First-principles data

Task: estimate the hybrid DFT (HSE06) result for Al on W's site in free-standing monolayer 2H-WS2 (remark: a charge is only barely stable; such values missed their lab check).
Answer: (+1/0) CTL above the VBM 0.06 eV, (+1/0) CTL below the CBM 2.30 eV and charge-state transition energy E(+1/0) on the absolute vacuum scale -6.05 eV

Task: estimate the r2SCAN+rVV10 with HSE06 band edges result for P on Mo's site in 2H-MoTe2 (P63/mmc) (remark: this method missed its lab check).
Answer: (+1/0) CTL above the VBM 0.29 eV, (+1/0) CTL below the CBM 0.90 eV, (0/-1) CTL above the VBM 0.67 eV and (0/-1) CTL below the CBM 0.52 eV

Task: estimate the DD-r2SCAN result for C(O)–Mg(Hf) in m-HfO2 (in its lowest form at each charge) (remark: its two charges lie on unlike sites or axes; not checked against measurements).
Answer: (+1/0) CTL above the VBM 3.89 eV, pressure dependence of the (+1/0) level above E_V, d(E_T − E_V)/dP 24 meV/GPa and pressure coefficient of E_C − ε(+1/0) -16 meV/GPa

Q: What does r2SCAN+rVV10 give for an extra Se atom at an in-layer interstitial site of free-standing ML 2H-WSe2 at 4% tensile biaxial strain (remark: such values missed their lab check)?
A: The (+2/+1) CTL above the VBM is -0.50 eV, the (+2/+1) CTL below the CBM is 1.62 eV and the charge-state transition energy E(+2/+1) on the absolute vacuum scale is -5.90 eV.

Task: estimate the r2SCAN with HSE06 band edges result for As(N) in α-Si3N4 (on the 6c site with 3 Si neighbours at a mean 1.73 Å) (remark: a charge may not be stable; an unsure finite-size correction; the carriers may be the host's own; the host's gap may be too narrow).
Answer: (+4/+2) CTL above the VBM 0.08 eV and (+4/+2) CTL below the CBM 6.05 eV

Task: estimate the r2SCAN with HSE06 band edges result for Ta(Cd) in hawleyite (CdS) (remark: spin-orbit coupling matters here, and is left out; less sure for a partly filled d or f shell).
Answer: (+2/+1) CTL above the VBM 1.49 eV and (+2/+1) CTL below the CBM 0.61 eV

Q: What does r2SCAN+rVV10 with spin–orbit coupling give for Os on Pt's site in free-standing monolayer 1T-PtSe2 (remark: such values missed their lab check)?
A: The (-1/-2) CTL above the VBM is 1.97 eV, the (-1/-2) CTL below the CBM is -0.57 eV and the charge-state transition energy E(-1/-2) on the absolute vacuum scale is -3.78 eV.

Q: What does r2SCAN with HSE06 band edges + a polaron self-interaction correction give for Zn on Pb's site in Pb2ZrTiO6 (R3m) (on the 3a site with 9 O neighbours at a mean 2.77 Å) (remark: may be too deep; the host's gap is unsure; the carriers probably lie mostly on the host's atoms)?
A: The (+1/0) CTL above the VBM is 0.50 eV and the (+1/0) CTL below the CBM is 3.38 eV.

Task: estimate the DD-RSH-CAM result for interstitial B in alpha-AlF3 (R-3c) (remark: a lower state may be missing; the host's gap may be too wide; this method missed its lab check).
Answer: (-1/-3) CTL above the VBM 14.32 eV and (-1/-3) CTL below the CBM 1.19 eV

Task: estimate the r2SCAN+rVV10 with spin–orbit coupling result for the O-adatom defect on free-standing monolayer GeS in the puckered phase (remark: the same atoms are lower as another defect; one charge is never the lowest in HSE06 (negative U); an unsure charge correction; such values missed their lab check).
Answer: (+2/+1) CTL above the VBM -0.53 eV, (+2/+1) CTL below the CBM 2.49 eV and charge-state transition energy E(+2/+1) on the absolute vacuum scale -5.87 eV

Task: estimate the r2SCAN with HSE06 band edges result for B(O) in LiNbO3-type LiTaO3 (remark: an unsure finite-size correction; the host's gap is unsure).
Answer: (+5/+3) CTL above the VBM 3.70 eV and (+5/+3) CTL below the CBM 1.74 eV

Q: What does hybrid DFT (HSE06) give for Al(Si)–B(Si) in diamond cubic Si (in its lowest form at each charge)?
A: The (0/-1) CTL above the VBM is 0.09 eV, the pressure dependence of the (0/-1) level above E_V, d(E_T − E_V)/dP is -9 meV/GPa and the pressure coefficient of E_C − ε(0/-1) is -9 meV/GPa.

Task: estimate the DD-r2SCAN result for a vanadium interstitial defect in zincblende Si0.5Ge0.5 (No. 216) (an ordered alloy, net spin 2 μB at charge +1 and 1 μB at charge 0, in a metastable form at charge +1) (remark: the spin is unsure).
Answer: (+1/0) CTL above the VBM 0.80 eV and (+1/0) CTL below the CBM 0.30 eV

Task: estimate the hybrid DFT (HSE06) result for Mg(Y) in YAG (Y3Al5O12) (remark: a charge may not be stable; the host's gap may be too narrow; not checked against measurements).
Answer: (0/-1) CTL above the VBM 0.98 eV and (0/-1) CTL below the CBM 5.31 eV

Task: estimate the DD-RSH-CAM result for interstitial Al in MgO (Fm-3m) (remark: a lower state may be missing; a charge may not be stable; the host's gap may be too wide; this method missed its lab check).
Answer: (+3/+2) CTL above the VBM 6.03 eV, (+3/+2) CTL below the CBM 2.50 eV, (+2/+1) CTL above the VBM 6.07 eV and (+2/+1) CTL below the CBM 2.46 eV

Task: estimate the hybrid DFT (HSE06) result for N on O's site in amorphous In-Ga-Zn oxide (In:Ga:Zn = 2:2:1) (at an O site originally bonded to In at 2.04 Å, In at 2.06 Å, In at 2.07 Å) (remark: a learned potential made the glass; not checked against measurements, and a related check on crystals missed; one site in one model).
Answer: (+1/-1) CTL above the VBM 1.31 eV

Task: estimate the G₀W₀@r2SCAN + r2SCAN relaxation energies result for Ar(i) in tetragonal ZrO2 (remark: a lower state may be missing; the carriers may be the host's own; an unsure finite-size correction; the host's gap may be too narrow; the carriers probably lie mostly on the host's atoms; a doubtful quasiparticle; not converged with the cell's size; not checked against measurements).
Answer: (+4/+2) CTL above the VBM 1.45 eV

Task: estimate the hybrid DFT (HSE06) result for Mg(i) in As2 Se3 (No. 12) (remark: a lower state may be missing; this method missed its lab check).
Answer: (+2/0) CTL above the VBM 0.95 eV and (+2/0) CTL below the CBM 0.07 eV

Task: estimate the DD-RSH-CAM + a hydrogenic model with r2SCAN's band mass result for K(Ge) in diamond-cubic Ge (remark: an unsure finite-size correction; not converged with the cell's size; spin-orbit coupling matters here, and is left out; this method missed its lab check).
Answer: (0/-1) CTL above the VBM 0.01 eV and (0/-1) CTL below the CBM 0.70 eV

Q: What does HISS give for Cu(In) in bixbyite In2O3 (No. 206) (on the In site with 6 O neighbours at a mean 2.18 Å, net spin 3 μB at charge +1 and 2 μB at charge 0) (remark: the spin is unsure; the host itself traps this carrier about as well; this method missed its lab check)?
A: The (+1/0) CTL above the VBM is 0.80 eV and the (+1/0) CTL below the CBM is 2.75 eV.

Q: What does DFT (r2SCAN) give for substitutional N at the O site in low-density amorphous InGaZnO4 (ρ = 5.24 g/cm³) (at an O site originally bonded to Ga at 1.81 Å, Ga at 1.86 Å, Zn at 2.00 Å) (remark: a learned potential made the glass; not checked against measurements, and a related check on crystals missed; one site in one model; includes a lasting rearrangement of the glass; in a larger cell the conduction band may take its electrons)?
A: The (+1/-1) CTL above the VBM is 0.80 eV.

Task: estimate the hybrid DFT (HSE06) result for Ge on Al's site in AlSb (F-43m) (remark: spin-orbit coupling matters here, and is left out; this method missed its lab check).
Answer: (+1/0) CTL above the VBM 1.19 eV, (+1/0) CTL below the CBM 0.57 eV, (0/-1) CTL above the VBM 1.53 eV and (0/-1) CTL below the CBM 0.22 eV

Task: estimate the r2SCAN with HSE06 band edges result for Mg(Y) in rhombohedral YOF (No. 166) (remark: the host's gap may be too narrow; the carriers probably lie mostly on the host's atoms; this method missed its lab check).
Answer: (+1/-1) CTL above the VBM 1.54 eV and (+1/-1) CTL below the CBM 5.10 eV

Task: estimate the DD-RSH-CAM result for Ru(C) in zincblende SiC (remark: less sure for a partly filled d or f shell; a charge may not be stable).
Answer: (+2/+1) CTL above the VBM 0.82 eV, (+2/+1) CTL below the CBM 1.62 eV, (+1/0) CTL above the VBM 0.95 eV and (+1/0) CTL below the CBM 1.49 eV